Simulation summary

HSE06 + Boltzmann transport with a constant mean free path predicts that AlB2-type zirconium diboride (space group P6/mmm) (structure optimized with r2SCAN) (remark: the same calculation in r2SCAN missed its lab check) has an apparent carrier concentration from the magnitude of the mean Hall coefficient at 295 K of 0.391 ×10²² cm⁻³ and a carrier Hall mobility normalised to a mean free path of 1 nm at 295 K of 7.08 cm2/V·s. r2SCAN+rVV10 predicts that the reaction [C5H13O2Si]* + Mo(CO)6 → [C5H13O2Si]Mo(CO)5* + CO at a full inhibitor layer of trimethoxy(propyl)silane (bound by Si(nPr)(OMe)3 + H* → SiC5H13O2* + CH4O; 2.8 per nm²) on a-SiO2 with an OH site density of 4.1 sites/nm² (supercell area of 1.45 nm²) (remark: not checked against measurements; one patch of a glass that a learned potential made; the slab has a lower form) has a ΔETS (vs. separated reactants) of 1.09 eV, a reaction barrier from the adsorbed state of 1.56 eV, an energy change of reaction from isolated reactants to adsorbed products of 0.79 eV and an overall reaction energy, separated reactants to separated products of 0.80 eV. DFT (r2SCAN) predicts that substitutional As on the N site in gallium nitride (lowest formation energy configuration for each q) (remark: not checked against measurements) has a (+1/0) defect level above the top of the valence band of 0.12 eV, a rate of change with pressure of ET − EV for the (+1/0) level of 0 meV/GPa and a d(EC − ET)/dp, +1/0 level of 36 meV/GPa. As measured, GaN (P63mc) has a defect level above the valence band of 0.6 eV (for As, donor-like state, approximate value). r2SCAN-D4/SMD//B3LYP-D4 predicts that the aqueous oxidation of the Si-Si bond of SiF-Si under the dimer of a nine-atom cage cut from Si(100) and capped with H (a cluster model of silicon) by peracetic acid (3 additional explicit water molecules, 1 M etchant, stepwise oxidation) (remark: this method missed its lab check) has a Gibbs free energy of activation ΔG‡ at 25 °C for the greatest climb from the reactants or any previously reached minimum of 58.6 kJ/mol and a log10(k_Eyring/s⁻¹) per bond at 25 °C with 1 mol/L etchant of 2.5.